Computed values

Calculations on Si5Sn (Imm2, No. 44) (under uniaxial strain of -4.5% in the [001] direction, other dimensions fixed) with GFN1-xTB (tight binding) yield an elastic strain energy of 19.20 meV per atom and a uniaxial tensile stress (negative in compression) of -5.991 GPa.